First-principles data

Calculations on interstitial hydrogen in amorphous indium gallium zinc oxide (In:Ga:Zn = 4:1:1) (174-atom sample no. 7) with DD-PBE0 + transition-state theory with r2SCAN prefactors (remark: a learned potential made the glass; the activation energy is too high, to judge by measurements; corrected for the glass's own relaxation) yield a log10 of the defect diffusion coefficient in cm²/s for charge state +1 at 100 °C of -14.1, a log10 of the defect diffusion coefficient in cm²/s for charge state +1 at 200 °C of -11.5, a log10 of the defect diffusion coefficient in cm²/s for charge state +1 at 300 °C of -9.8 and a log10 of the defect diffusion coefficient in cm²/s for charge state +1 at 400 °C of -8.7.
With HISS + transition-state theory with r2SCAN prefactors, we obtain for H_i in a-Ga-Zn-O (Ga:Zn = 1:2) (156-atom sample no. 5) (remark: a learned potential made the glass; the activation energy is too high, to judge by measurements) a log10 of the defect diffusion coefficient in cm²/s for charge state +1 at 100 °C of -19.5, a log10 of the defect diffusion coefficient in cm²/s for charge state +1 at 200 °C of -15.9, a log10 of the defect diffusion coefficient in cm²/s for charge state +1 at 300 °C of -13.5 and a log10 of the defect diffusion coefficient in cm²/s for charge state +1 at 400 °C of -11.9.
With HISS + transition-state theory with r2SCAN prefactors, we obtain for an O vacancy in amorphous InGaZnO4 of low density (5.24 g/cm³) (168-atom sample no. 1) (remark: a learned potential made the glass; not checked against measurements; corrected for the glass's own relaxation) a log10 of the defect diffusion coefficient in cm²/s for charge state +2 at 100 °C of -22.3 and a log10 of the defect diffusion coefficient in cm²/s for charge state +2 at 200 °C of -17.9.
With HSE06 (relaxed in HSE06) + transition-state theory with r2SCAN prefactors, we obtain for V_O in a-In-Ga-Zn-O (In:Ga:Zn = 2:1:2) (161-atom sample no. 1) (remark: a learned potential made the glass; not checked against measurements; corrected for the glass's own relaxation) a log10 of the defect diffusion coefficient in cm²/s for charge state +2 at 100 °C of -20.7, a log10 of the defect diffusion coefficient in cm²/s for charge state +2 at 200 °C of -16.2 and a log10 of the defect diffusion coefficient in cm²/s for charge state +2 at 300 °C of -13.4.